Calculations on SrAl2SnO6 [P-3m1] with DFT-PBE yield a formation energy of -2.3 eV/atom.

Calculations on Ni-diopside (CaNiSi2O6) (uniaxial [001] strain of +2%, laterally clamped) with DFT-PBE yield a largest spin moment on one atom of 1.626 μB, an energy relative to the unstrained cell of 2.633 meV/atom and a uniaxial stress, positive in tension of 4.122 GPa.